Computed values

crystal	system	theory	quadrupole coupling constant C$_{Q}$(²⁷Al) [MHz]	Voronoi atomic spin population ρ [electrons]
2H-AlN	S$_\text{N}$-v$_\text{N}$ pair, charge +1, spin 1/2, about C1 symmetry, nucleus: Al with 4 N at 1.88 to 1.89 Å, 6.02 Å from the atom with the most spin	r2SCAN on HSE06 geometries	2.28	0.007